DFT results

When the aqueous oxidation of the Ge-H bond of GeH2(GeH3)-H (a cluster model of germanium) by peracetic acid with HF (3 extra explicit H2O, preassociated etchant at 1 mol/L, concerted oxidation) is calculated with ωB97M-V/SMD//B3LYP-D4 (remark: this method missed its lab check; probably too high, as this functional overestimates saddles with a long O-O bond), the electronic energy of the transition state relative to the separated reactants (Ge-O forms, H-O forms, Ge-H breaks, O-O breaks and 2 H transfers) is 90.6 kJ/mol. We ran ωB97M-V/SMD//B3LYP-D4 on the aqueous cleavage of the Hf-O bond of Hf(OH)3-OY(OH)2(H2O) (a cluster model of doped or mixed HfO2) by water (hydrolysis in pure water, 3 additional explicit water molecules) (remark: this method missed its lab check; includes the metal's uptake of water; the metal may hold too few waters; forms with a further bridge, which can be much lower, were left out) and found that its electronic energy of the transition state relative to the separated reactants (Hf-O breaks) is -118.5 kJ/mol and its electronic energy of the product complex relative to the separated reactants is -122.5 kJ/mol. When the oxidation of GeH3-H at its Ge-H bond by HCl-containing aqueous H2O2 (3 extra explicit H2O, preassociated etchant at 1 mol/L, concerted oxidation) is calculated with ωB97M-V/SMD//B3LYP-D4 (remark: this method missed its lab check; probably too high, as this functional overestimates saddles with a long O-O bond), the electronic energy of the transition state relative to the separated reactants (Ge-O forms, H-O forms, Ge-H breaks and O-O breaks) is 101.5 kJ/mol.